Task: estimate the LDA result for a (010) slab of CoNiSi2 (Pmc21, no. 26) (11.5 Å thick).
Answer: E_vac − EF 4.12 eV

Q: What does GGA-PBEsol give for a (110) slab of V2RuFe (P4/mmm, no. 123) (4.1 Å thick) (remark: doubtful)?
A: The E_vac − EF is 4.65 eV.

Q: What does r²SCAN+rVV10 give for a (001) slab of W2MoSi6 (C222, no. 21) (6.6 Å thick)?
A: The E_vac − EF is 4.27 eV.

Q: What does GGA-PBEsol give for a cadmium-on-indium substitution (Cd_In) in a sheet of ordered In0.5Ga0.5O (with 11.1% cadmium) (remark: doubtful)?
A: The E_vac − EF is 5.42 eV.

Task: estimate the GGA-PBE result for the (010) surface of Ni2GeSi (Pmc21) (16.9 Å film).
Answer: E_vac − EF 4.38 eV

Q: What does GGA-PBEsol give for a (11-20) slab of ordered Hf0.75Zr0.25N (R-3m, no. 166) (8.0 Å thick)?
A: The E_vac − EF is 3.60 eV.

Q: What does GGA-PBE give for a (101) slab of Ir2Cu (I4/mcm, no. 140) (5.3 Å thick)?
A: The E_vac − EF is 5.11 eV.

Task: estimate the r²SCAN result for a (100) slab of Ru3Pt (Imm2, no. 44) (6.8 Å thick).
Answer: E_vac − EF 4.85 eV

Task: estimate the r²SCAN result for the (110) surface of MnAu4 (I4/m) (4.6 Å film).
Answer: E_vac − EF 4.97 eV

Q: What does LDA give for a (11-20) slab of InGaNSb (R3m, no. 160) (5.8 Å thick) (remark: doubtful)?
A: The E_vac − EF is 4.84 eV.

Q: What does GGA-PBEsol give for a (010) slab of CrAlB3 (Cm, no. 8) (4.4 Å thick) (remark: doubtful)?
A: The E_vac − EF is 4.29 eV.

Q: What does GGA-PBE give for the (001) surface of Tc (Fm-3m) (3.9 Å film)?
A: The E_vac − EF is 4.17 eV.
When Tc (P63/mmc) is measured, the work function is 4.88 eV (polycrystal).

Task: estimate the GGA-PBEsol result for a copper-on-tin substitution (Cu_Sn) in a sheet of SnSb2Te4 (site fraction 1/4).
Answer: E_vac − EF 4.87 eV

Task: estimate the GGA-PBEsol result for the (110) surface of gamma-TiAl (P4/mmm) (8.0 Å film).
Answer: E_vac − EF 4.13 eV

Task: estimate the PBEsol+D3 result for a (10-10) slab of AuCuSb2 (P-3m1, no. 164) (14.8 Å thick).
Answer: E_vac − EF 4.31 eV

Q: What does GGA-PBEsol give for a (11-20) slab of WCo (P-6m2, no. 187) (6.7 Å thick)?
A: The E_vac − EF is 4.26 eV.